Calculated properties

Crystal	Symmetry	System	Functional	Remark	Result
clean (001) face of TiSi2 in the C54 structure	-	surface Ti atom (bonded to 8 Si, and to O of the adsorbate; 0.1 Å above the adsorbate-free surface's top heavy atom; one of 2 alike) beside reacted MoO2Cl2 (split into ClMoO2 (on Si and Ti) and Cl (on Ti)), coverage 0.64 per nm²	r²SCAN on r²SCAN+rVV10 geometries	the thin slab distorts; the surface is metastable, as it has a lower form; other products may be lower	ground-state Bader charge of Ti 1.46 e; Bader charge on core-ionised Ti, counting the hole's positive charge 1.05 e; CLS_max − CLS_min for Ti 2p3/2 over like atoms (initial state) 0.08 eV
the reaction Ti(CH3)* + H* → Ti* + CH4* on Al-terminated γ-TiAl(110)	-	-	optB88-vdW//rev-vdW-DF2	this method puts whole depositions too far uphill	ΔE_rxn (species adsorbed separately) 0.54 eV
oxygen vacancy defect in a monoclinic-phase ZrO2(010) capacitor with top and bottom TiN(001) electrodes and 5.5 more oxygen atoms per nm²	-	4.4 Å from the electrode's outer plane at interface 1, in the monoclinic ZrO2, at a site bonded to 4 Zr, 9.2×10¹³ per cm²	r2SCAN	one site in one model; only metastable here; only its sign was checked against measurements	Δφbn (positive if EWF rises) -0.24 eV
CoSi2(111) without adsorbates, its outer trilayer consisting of one Co plane between two Si planes	-	C atom (bonded to H and 2 C; one of 2 alike) of intact adsorbed pyrrole, coverage 0.91 per nm²	PBEsol ΔSCF on r²SCAN+rVV10 geometries	not checked against measurements	core-level C 1s binding-energy shift (relative to C bonded to H and 2 C in gaseous pyrrole, after adding the adsorbate-free surface's work function) -0.28 eV
Co1 Si1	P2_13, cubic	O bound to the Si vacancy, O next to 1 Si and 3 Co, including the vacancy's formation, O taken from H2O with release of H2, removed Si referred to the pure element	PBEsol on rescaled r²SCAN geometries	not checked against measurements	E_sol (no ZPE) 4.84 eV; solution energy including r2SCAN zero-point energy 4.63 eV
the gas-phase reaction SnFCl3 → SnFCl2 + Cl	-	-	r²SCAN-D4//PBE0-D3(BJ)	-	BDE at 298 K 341.9 kJ/mol
Ga1 N1	P6_3mc, hexagonal	wurtzite structure, in compression along [2-1-10], other stresses relaxed	r2SCAN	-	true compressive stress at 0.8% compression 2.42 GPa; true compressive stress at 2% compression 6.21 GPa; true compressive stress at 4% compression 13.1 GPa; true compressive stress at 6% compression 20.5 GPa; true compressive stress at 8% compression 28.5 GPa; true compressive stress at 10% compression 37.3 GPa
wurtzite BeO	P6_3mc, hexagonal	vacancy on the O sublattice (V_{O}), charge 0	r2SCAN	such values missed their lab check, which had only other elements	mean initial-state Be 1s binding energy shift of 4 atoms at 1.6 Å from the defect centre, relative to the pristine crystal 0.21 eV; initial-state Be 1s core-level binding energy shift relative to the pristine crystal for an atom 2.7 Å from the defect center -0.04 eV
a vacancy of W in free-standing monolayer WSe2 (2H) under 2% biaxial compression	-	-	r²SCAN+rVV10	such values missed their lab check	double acceptor level (2−/1−) above Ev 1.90 eV; double acceptor level (2−/1−) below Ec -0.14 eV; ε(-1/-2) vs. vacuum -3.36 eV
fluorine interstitial (F_i) in a-In-Ga-Zn-O with In:Ga:Zn = 1:3:6	-	at a site where it rests at charge -1 as a fluoride ion, with F bonded to Ga at 1.91 Å, Ga at 2.02 Å, Fermi level at the conduction band minimum, against ½F2	HISS	a learned potential made the glass; not checked against measurements; one site in one model	formation energy in charge state -1 -4.03 eV
Si2N2O	Cmc21	Zn on Si's site, charge +1, spin 3/2, about C1 symmetry, nucleus: Si with 1 O at 1.61 Å and 3 N at 1.70 to 1.74 Å, 1.74 Å from the atom with the most spin, mean of 3 alike	DD-PBE0 on HSE06 geometries	not fully relaxed; the isotropic part lacks core polarization	²⁹Si isotropic hyperfine coupling constant 10.3 MHz; ²⁹Si anisotropic HFCC A_aniso (A∥ = A_iso + 2A_aniso) 0.15 MHz
free-standing HfO2 slab (parent phase: tetragonal P42/nmc, orientation: (001), cation layers: 6)	-	indexed on a 3.6 × 3.6 × 5.2 Å cell, with 1 HCl taken up on each face per 25 Å² cell	r²SCAN on r²SCAN+rVV10 geometries	not checked against measurements; the film left that phase as it relaxed, and what it became depends on the search; sensitive to the arrangement of H	magnitude of the vacuum-level offset between the two faces 0.22 eV
monolayer GaSe on a polar monolayer of α-In2Se3-type Ga2Se3	-	1×1 on 1×1 cells, the polar layer strained to fit, the polar layer's dipole towards GaSe, which lies on its fourfold side	optB86b-vdW	not checked against measurements	calculated band gap 0.8 eV
bare Ru(0001)	-	reaction RuCp2 → C10H9Ru* + H* (by C-H scission; RuCp2 = bis(cyclopentadienyl)ruthenium) at a full inhibitor layer of bis(dimethylamino)dimethylsilane (bound by SiMe2(NMe2)2 → SiC6H17N2* + ½ H2; 1.9 per nm²), less one molecule per cell,, 1.57 nm² cell, gas at 10 Pa	transition-state theory on r²SCAN+rVV10	not checked against measurements; from a constrained structure, not a true saddle; the top may be a constrained point on the way into the layer; with estimated vibrations	Arrhenius activation energy of the reaction from the adsorbed state at 250 °C 0.18 eV; lg(A/s⁻¹) for the forward reaction of the adsorbed reactant, T = 250 °C 12.3; log10 of the rate constant from the adsorbed state in s⁻¹ at 250 °C 10.5; log10 of the rate constant of the reverse reaction in s⁻¹ at 250 °C 2.0; log10 γ (γ = reaction probability per collision) at 250 °C 0.0
electron-impact fragmentation of MoF4Cl gas into the cation MoF3Cl⁺ and the atomic anion F⁻	-	-	CCSD(T)//ωB97X-D3(BJ)	not checked against measurements; some of this molecule's thresholds have a large triples correction	thermodynamic energy threshold E_thr at 0 K 9.86 eV
α-cristobalite SiO2(101) with 4.9 single silanols per nm²	-	band of the bend of OH bonded to Si (mixed with the Si-O stretch of OH bonded to Si; 3 modes per cell) at the reacting site after the step O-H* + HfBr4 → O-HfBr3* + HBr, 1.6 nm² cell	rev-vdW-DF2	such values missed their lab check in r2SCAN+rVV10; the product may have lower forms; less sure, as it couples to atoms that were held	intensity-weighted average harmonic wavenumber 856 cm^-1
interstitial H in a stack of monoclinic HfO2(010) between TiN(001) electrodes	-	1.7 Å from the electrode's outer plane at interface 1, 9.4×10¹³ per cm²	PBEsol	one site in one model; includes another atom's leaving its site	electrons donated by the defect to the electrode (Bader) -0.31; net atomic charge of H from Bader analysis -0.59 e
AlHBr2* → AlHBr* + Br* on the Al-terminated Al3Ti(110) surface	-	-	rev-vdW-DF2	this method missed its lab check; the top lies below the separated reactants or products	ETS − EIS, with the adsorbed reactant as initial state 0.27 eV; apparent activation energy relative to the gas-phase reactant -1.85 eV
perovskite SrTiO3 with 1 Ga for Ti and 1 F for O in 4 formula units	-	lowest arrangement found, stress-free, space group Pm	r²SCAN+rVV10	not checked against measurements	proportion of the valence band edge derived from oxygen states 0.98; titanium character of the conduction-band-edge states 0.93
TaH2Cl⁻ formation by electron attachment to gas-phase TaH2Cl2 with loss of a neutral chlorine atom	-	-	B2GP-PLYP-D3(BJ)//ωB97X-D3(BJ)	not checked against measurements; a ground state's spin is unsure	thermodynamic energy threshold E_thr at 0 K 4.13 eV
He + Sc system (two neutral atoms in free space)	-	lowest electronic state found, relative to the separate atoms	scalar-relativistic ωB97M-V	not checked against measurements	energy relative to the separated atoms at R = 2 Å 0.590 eV; energy relative to the separated atoms at R = 2.2 Å 0.436 eV; energy relative to the separated atoms at R = 2.4 Å 0.323 eV; energy relative to the separated atoms at R = 2.6 Å 0.231 eV; energy relative to the separated atoms at R = 2.8 Å 0.158 eV; energy relative to the separated atoms at R = 3 Å 0.104 eV
diamond (C)	-	vacancy (V_{C}), net spin 0 μB at charge 0 and 1 μB at charge -1, in a metastable form at charge -1	DD-r²SCAN	the spin is unsure; may be a broken-symmetry spin state	acceptor level (1−/0) above Ev 2.75 eV; acceptor level (1−/0) below Ec 2.84 eV
β-Si3N4(0001) with 6.0 OH and 6.0 NH per nm²	-	ordered monolayer of the silanetriol C2H8O3Si (O-H* + R-Si(OH)3 → O-Si(OH)2R* + H2O, R = ethyl), 2 molecules per nm², 1 per cell	rev-vdW-DF2	this kind of calculation missed its lab check; such changes were mostly too negative; the silanes aren't cross-linked	work function change upon coating (vacuum level shift, no band bending) -0.82 eV
gaseous Hf(MeCp)(NMe2)3	-	name: tris(dimethylamido)(methylcyclopentadienyl)hafnium	PBE0-D3(BJ)//ωB97X-D3(BJ)	not checked against measurements	vertical ionisation energy (VIE) 6.77 eV; IP_ad 6.50 eV
Si(100)-(2×1):H with one H on each dimer atom	-	etch step (*Ge)2(*GeH)SiH + HCl(g) → (*Ge)(*GeH)SiHCl + *GeH (HCl breaking the Si-Ge back bond; Ge in place of three of the site's Si neighbours), 1.18 nm² cell	transition-state theory on HSE06-D3(BJ)//r²SCAN+rVV10	r2SCAN+rVV10 missed its lab check on barriers; a lower path may exist; other bonds change too	log10 of the reaction rate per free site (s⁻¹) from the gas at 1 Torr and 25 °C -18.0; log10 of the reaction rate per free site (s⁻¹) from the gas at 1 Torr and 250 °C -9.0; log10 of the reaction rate per free site (s⁻¹) from the gas at 1 Torr and 600 °C -4.2; log10 of the rate constant (s⁻¹) from the adsorbed state at 25 °C -12.2; log10 of the rate constant (s⁻¹) from the adsorbed state at 250 °C -2.0
4H-SiC	-	O at an interstitial site (O_{i}), net spin 1 μB at charge +1 and 0 μB at charge 0, in a metastable form at charge 0	DD-r²SCAN	such values missed their lab check	1D effective phonon energy ħΩ, charge +1, +1/0 CCD 43 meV; relaxation energy in charge state 0, from the equilibrium geometry of charge state +1 1.39 eV; electron–phonon coupling strength (Huang–Rhys factor) in charge state 0, from the geometry of charge state +1 21; 1D effective phonon energy ħΩ, charge 0, +1/0 CCD 64 meV
Al8Mo3	C2/m	0.2 at.% excess Mo, cell with β = 101°	r²SCAN + transition-state theory with r²SCAN vibrations	this method missed its lab check on diffusion in compounds; a lower path may exist	Arrhenius activation energy of the c-axis mass-transport diffusion coefficient of Al (not the tracer coefficient) at 300 °C 2.77 eV; log10 D_Al (cm²/s) at 100 °C, ∥ c, net transport, not tracer -40.4; log10 D_Al (cm²/s) at 300 °C, ∥ c, net transport, not tracer -27.3; log10 D_Al (cm²/s) at 400 °C, ∥ c, net transport, not tracer -23.7; pre-exponential factor of the net-transport (non-tracer) diffusion coefficient of Al along the c axis 0.001 cm²/s; activation volume ΔV* of the net-transport diffusion coefficient of Al along c (not the tracer coefficient) 0.70 atomic volumes
gaseous Mo(PMe3)2⁻	-	sextet, anion of: bis(trimethylphosphine)molybdenum	B2GP-PLYP-D3(BJ)//ωB97X-D3(BJ)	the doublet is spin-contaminated, so the true gap may differ much; a ground state's spin is unsure; more diffuse functions might bind the anion more; the ion is at best metastable	doublet–sextet electronic energy gap, E(doublet) − E(sextet) 0.58 eV
RhAl	Pm-3m	free-standing 1.05 nm thick (110) film, 5 atomic layers, 300 K, current along [001]	r2SCAN	not checked against measurements	G_ball/W (ΔEF = -0.2 eV) 9.21 G₀/nm; G_ball/W (ΔEF = -0.1 eV) 9.06 G₀/nm; G_ball/W (ΔEF = +0.1 eV) 9.11 G₀/nm; G_ball/W (ΔEF = +0.2 eV) 9.13 G₀/nm
bare RuAl(110)	-	C atom (bonded to H and 2 O, and to Ru of the surface) of intact adsorbed HCOOH, coverage 1.00 per nm²	r²SCAN+rVV10	at best metastable, as a reacted form is lower	C–H bond length 1.09 Å; min. C-O bond distance 1.35 Å; length of the longest carbon–oxygen bond 1.43 Å; d(C–Ru_surf) 2.05 Å; height h above the top non-H atom of the adsorbate-free slab 2.0 Å
ordered Hf0.5Zr0.5O2	Pc, monoclinic	N at an interstitial site (N_{i}), polar orthorhombic phase, Hf and Zr in alternate (001) planes, charge +3, atom: N with 3 O at 1.43 Å, 2 Hf at 2.26 to 2.38 Å and 1 Zr at 2.93 Å, part of the defect	r²SCAN ΔSCF	such values missed their lab check	N 1s core-level binding energy shift relative to substitutional N on the O site in charge state -1 9.56 eV; initial-state N 1s binding-energy shift with respect to the N_O defect with charge -1 8.72 eV; core-hole screening contribution to the N 1s binding-energy shift with respect to substitutional N_O with charge -1 0.84 eV
a-InGaZnO (In:Ga:Zn = 4:2:3)	-	O atom (neighbours Zn at 1.80 Å (which has 3 O), In at 2.07 Å (6 O), In at 2.14 Å (6 O)), defect-free, quenched sample 1, 1 eV broadening, energy scale calibrated to ZnO's measured peak	r²SCAN with half a core hole	not checked against measurements; a learned potential made the glass	O K-edge XANES peak height (absolute cross section, peak 1 of 3) 1.50 Mb; O K-edge absorption cross section at the 2nd of 3 peaks 0.74 Mb; O K-edge NEXAFS cross section at the 3rd of 3 maxima 0.46 Mb